Computed values

Cs2Pd3S4 [Fmmm] by r²SCAN -> ΔH_f -0.9 eV per atom
LaCoNi4H6 [P3m1] by r²SCAN -> ΔH_f -0.2 eV per atom
Sc3CNF2 [P2/m] by r2SCAN+rVV10 -> ΔH_f -2.6 eV per atom
KCu₃Cd(CN)₆ [P312, No. 149] by r²SCAN -> ΔH_f 0.1 eV per atom
cerium tungsten boride CeW₂B₆ [Immm, No. 71] by GGA-PBE -> ΔH_f -0.5 eV per atom
cesium potassium gold oxide Cs₂KAuO₂ [P4₂/mnm, No. 136] by r2SCAN+rVV10 -> ΔH_f -1.1 eV per atom
La-U-Pt compound LaUPt₄ [F4̄3m, No. 216] by GGA-PBE -> ΔH_f -0.8 eV per atom
ordered Ba₀.₇₅Ca₀.₂₅Se [P3̄m1, No. 164] by GGA-PBE -> ΔH_f -2.0 eV per atom
Li2PtBi [F-43m] by r²SCAN -> ΔH_f -0.6 eV per atom
sodium tin telluride Na₂SnTe₂ [P3̄m1, No. 164] by HSEsol -> ΔH_f -0.7 eV per atom
PdICl [P2₁/c, No. 14] by r2SCAN+rVV10 -> ΔH_f -0.5 eV per atom
KFePO₄ [P1̄, No. 2] by r2SCAN+U -> ΔH_f -2.3 eV per atom
Hg₂GeF₆ [C2/m, No. 12] by r2SCAN+rVV10 -> ΔH_f -2.1 eV per atom
BaThAs2 [Fd-3m] by r2SCAN+rVV10 -> ΔH_f -1.6 eV per atom
PN₂ [Pa3̄, No. 205] by r²SCAN -> ΔH_f 0.8 eV per atom
LiGaP₂S₆ [P3̄1c, No. 163] by r2SCAN+rVV10 -> ΔH_f -0.6 eV per atom
Mg₄AsPN₆ [Cm, No. 8] by r²SCAN -> ΔH_f -0.9 eV per atom
rubidium sodium manganese chloride Rb₂NaMnCl₆ [I4/mmm, No. 139] by r2SCAN+U+rVV10 -> ΔH_f -1.9 eV per atom
WMo4B3 [I4/mcm] by GGA-PBE -> ΔH_f -0.3 eV per atom
Li-In compound Li₅In [P6/mmm, No. 191] by r²SCAN -> ΔH_f -0.2 eV per atom
sodium indium selenide NaInSe₂ [R3̄m, No. 166] by r2SCANh -> ΔH_f -1.0 eV per atom
Sr-Pt-Au compound SrPt₂Au₃ [P6/mmm, No. 191] by r²SCAN -> ΔH_f -0.5 eV per atom
Li₂ZrF₆ (lithium hexafluorozirconate) [P3̄1m, No. 162] by r²SCAN -> ΔH_f -3.7 eV per atom
Li3DyS3 [P-31m] by r²SCAN -> ΔH_f -1.8 eV per atom